| Crystal | Case | Method | Remark | Quadrupole coupling C_Q of ²H [MHz] | Field-gradient asymmetry η |
|---|---|---|---|---|---|
| amorphous InGaZnO4 of low density (4.75 g/cm³) | H atom (neighbours Ga at 1.55 Å (which has 3 O); nearest O at 2.73 and 2.80 Å) at interstitial H (charge -1; as H on metal; nearest metals Ga at 1.6 Å, In at 2.9 Å, Zn at 2.9 Å, In at 3.1 Å and Zn at 3.1 Å) | r²SCAN | such values missed their lab check, which had only other elements; a learned potential made the glass; the structure isn't a minimum in HSE06; usually not the lowest form at this charge; includes a lasting rearrangement of the glass | 0.079 | 0.01 |